Calculated properties

| Crystal | Space group | Method | Result |
|---|---|---|---|
| trigonal TlScGeBr₆ | P312 | r2SCAN+rVV10 | hole mass (in the ab plane) 1.9 m_e; hole mass (along c) 2.2 m_e |
| orthorhombic Rb₂GeAs₂ | Ibam | r2SCAN+rVV10 | hole mass (along c) 0.54 m_e; hole mass (along b) 1.6 m_e; hole mass (along a) 2.6 m_e |